SiGeO4 (C2, No. 5) by MS2 (remark: doubtful: it includes the strain energy of another functional's geometry) -> mixing energy relative to SiO2 and GeO2 in the Ibam structure 13.19 meV per atom